Computed values

formula	space group	method	result
MgO24P6Sb2V4	C2	r2SCAN+U	P 3p electron count per atom (filled states) 1.0; occupied P 3p band center relative to the valence band maximum -7.93 eV; O 2p electron count per atom (filled states) 5.0; occupied O 2p band center relative to the valence band maximum -5.83 eV
AlMn2Mo	P4/mmm	r²SCAN	Mn 3d electron count per atom (filled states) 5.7; barycentre of the filled part of the Mn 3d band referenced to the Fermi energy -2.86 eV; Mo 4d electron count per atom (filled states) 5.4; barycentre of the filled part of the Mo 4d band referenced to the Fermi energy -2.61 eV; Al 3p electron count per atom (filled states) 2.6; barycentre of the filled part of the Al 3p band referenced to the Fermi energy -3.45 eV
Na3Sc2TiTe6	C2/m	r2SCAN+rVV10	Sc 3d electron count per atom (filled states) 1.7; Ti 3d electron count per atom (filled states) 2.7; occupied Ti 3d band center relative to the valence band maximum -1.77 eV; Te 5s electron count per atom (filled states) 1.8; occupied Te 5s band center relative to the valence band maximum -10.96 eV; Te 5p electron count per atom (filled states) 4.9
SbTeU	P4/nmm	r2SCAN+rVV10	U 6d electron count per atom (filled states) 2.4; U 5f electron count per atom (filled states) 3.1; barycentre of the filled part of the U 5f band referenced to the Fermi energy -0.45 eV; Sb 5s electron count per atom (filled states) 1.6; barycentre of the filled part of the Sb 5s band referenced to the Fermi energy -9.32 eV; Sb 5p electron count per atom (filled states) 3.2
Br5LiU	C2/c	r2SCAN+U	U 6d electron count per atom (filled states) 2.2; U 5f electron count per atom (filled states) 2.8; occupied U 5f band center relative to the valence band maximum -0.73 eV; Br 4p electron count per atom (filled states) 5.3; occupied Br 4p band center relative to the valence band maximum -1.75 eV
MgRh3Al2	P4/mmm	r²SCAN	Rh 4d electron count per atom (filled states) 8.6; barycentre of the filled part of the Rh 4d band referenced to the Fermi energy -2.66 eV; Al 3p electron count per atom (filled states) 2.1; barycentre of the filled part of the Al 3p band referenced to the Fermi energy -4.06 eV
La4SiN2	Cmcm	r²SCAN	N 2p electron count per atom (filled states) 3.9; barycentre of the filled part of the N 2p band referenced to the Fermi energy -2.83 eV
Mn2PdPt3	Pmc21	r²SCAN	Mn 3d electron count per atom (filled states) 5.4; barycentre of the filled part of the Mn 3d band referenced to the Fermi energy -3.18 eV; Pd 4d electron count per atom (filled states) 9.4; barycentre of the filled part of the Pd 4d band referenced to the Fermi energy -3.01 eV; Pt 5d electron count per atom (filled states) 9.1; barycentre of the filled part of the Pt 5d band referenced to the Fermi energy -3.37 eV
AuCdSr	Pnma	r²SCAN	Au 5d electron count per atom (filled states) 9.8; barycentre of the filled part of the Au 5d band referenced to the Fermi energy -4.65 eV; Cd 4d electron count per atom (filled states) 10; barycentre of the filled part of the Cd 4d band referenced to the Fermi energy -9.11 eV
C6H2CdN2O4	P21/c	r2SCAN+rVV10	Cd 4d electron count per atom (filled states) 10; occupied Cd 4d band center relative to the valence band maximum -6.09 eV; C 2p electron count per atom (filled states) 2.3; occupied C 2p band center relative to the valence band maximum -5.58 eV; O 2p electron count per atom (filled states) 4.8; occupied O 2p band center relative to the valence band maximum -2.88 eV
As3La8P4	C2/m	r2SCAN+rVV10	La 5d electron count per atom (filled states) 2.0; La 4f electron count per atom (filled states) 0.2; barycentre of the filled part of the La 4f band referenced to the Fermi energy -1.92 eV; As 4s electron count per atom (filled states) 1.5; barycentre of the filled part of the As 4s band referenced to the Fermi energy -10.19 eV; As 4p electron count per atom (filled states) 3.8
CaGe2PtRh	I-4m2	r²SCAN	Ge 4p electron count per atom (filled states) 3.1; barycentre of the filled part of the Ge 4p band referenced to the Fermi energy -4.03 eV